- Ag2SnTeSe2 (space group Cmc21): r2SCAN with the gap of HSE06, with independent particles film's extinction coefficient k at 365 nm 1.09, film's refractive index n at 365 nm 3.05
- MgP4Te (space group P21): r2SCAN+rVV10 density 3.05 g/cm³, energy above competing phases 30 meV/atom, cohesive energy 3.40 eV/atom
- Sr2AgHg2V3O12 (space group I41/acd): HSE06 hybrid DFT calculated band gap 3.39 eV
- SrZn(CN2)2 (space group I41/acd): r2SCANh volume 12.8 Å³ per atom
- Mg3TiWN5 (space group Cm): r2SCAN meta-GGA net moment 0.00 μB per atom
- Sc4InGe3O4 (space group P-4m2): r2SCAN meta-GGA net moment 0.00 μB per atom
- Ta5MnFe6Sb6 (space group P-4m2): r2SCAN meta-GGA (remark: the magnetic order is undecided) net moment 0.11 μB per atom
- MgBe7Te8 (space group P213): r2SCAN+rVV10 net moment 0.00 μB per atom
- HfS (space group I41md): r2SCAN's bands fitted to HSE06's (with spin-orbit coupling) band gap of the bands used, in HSE06 with spin-orbit coupling, negative for an overlap 0.14 eV
- LiTa8Mo4N16 (space group P4/mmm): r2SCAN+rVV10 energy of formation -1.07 eV per atom
- CrZrV2O6 (space group R3): hybrid HSE06, at 300 K with vibrations volume at 300 K with vibrations by HSE06 10.82 Å³ per atom
- (110)-oriented TlBaPrSc2Se2S4 surface (space group Cc): r2SCAN meta-GGA surface energy 0.45 J/m²
- Be2GeSe4 (space group I-4), (121) surface: r2SCAN+rVV10 (remark: may be polar) surface energy 0.75 J/m²
- Be3V2O8 (space group R3): r2SCAN meta-GGA bulk modulus 94 GPa
- Mg5ZrTa2N8 (space group P-1): r2SCAN meta-GGA volume 10.6 Å³ per atom
- (311)-oriented fluorite-type CuAl2 surface (space group Fm-3m): r2SCAN meta-GGA surface energy 1.58 J/m²
- Pb4Sn2TaAsO13 (space group P21): HSE06 hybrid DFT calculated band gap 2.42 eV
- YBeAl (space group P-6m2): r2SCAN meta-GGA density 3.64 g/cm³, cohesive energy 4.14 eV/atom, states at Fermi level 0.242 per eV per atom
- (10-12)-oriented NiAs2O6 surface (space group P-31m): r2SCAN+U surface energy 0.92 J/m²
- CdV2O4 (space group I41/a), temperature: 300: r2SCAN+U (remark: without scattering by spins) lattice thermal conductivity in its best direction at 300 K by the Boltzmann equation in r2SCAN+U 11.03 W/(m K), mean lattice thermal conductivity with one isotope of each element at 300 K by the Boltzmann equation in r2SCAN+U 10.98 W/(m K), lattice thermal conductivity along a at 300 K by the Boltzmann equation in r2SCAN+U 11.03 W/(m K), lattice thermal conductivity along b at 300 K by the Boltzmann equation in r2SCAN+U 11.03 W/(m K), lattice thermal conductivity along c at 300 K by the Boltzmann equation in r2SCAN+U 10.49 W/(m K)
- TlGaSi7Te12 (space group P1), temperature: 300: Boltzmann equation in r2SCAN mean lattice thermal conductivity in r2SCAN at 300 K 0.35 W/(m K), lattice thermal conductivity in its worst direction at 300 K by the Boltzmann equation in r2SCAN 0.31 W/(m K), ratio of the best direction's lattice thermal conductivity to the worst's at 300 K by the Boltzmann equation in r2SCAN 1.28, mean width of the phonons, as a share of their frequency, at 300 K by the Boltzmann equation in r2SCAN 2.24 %, share of the lattice thermal conductivity that is tunnelling between modes at 300 K by the Boltzmann equation in r2SCAN 18.57 %
- VCoGa2 (space group Pnma): r2SCAN meta-GGA shear modulus 51 GPa, Young's modulus 133 GPa
- (31-1)-oriented Zn2Sn2AsP3 surface (space group C2): r2SCAN meta-GGA (remark: may be polar) surface energy 0.90 J/m²
- IrPTe (space group R3): HSE06 hybrid DFT energy of formation -0.70 eV per atom